First-principles data

one molecule of CH4 on a pristine free-standing double layer of hexagonal SiO2, at the transition state for permeation; r2SCAN+rVV10; rim widening, average in-plane displacement of the nearest O atoms away from the permeant: 0.14 angstrom